Computed values

bond-breaking step CH3CH2I* → CH3CHI* + H* on fluorine-precovered rhodium (111), 9.9 F nm⁻², 1.01 nm² cell
functional: rev-vdW-DF2
C-H separation at the saddle point for the dissociating bond: 1.55 Å
imaginary frequency of the transition state (magnitude, rigid slab): 773 cm^-1
Bader charge on the adsorbate in the transition state (net): 0.65 e
ZPE correction to Ea,fwd: -0.18 eV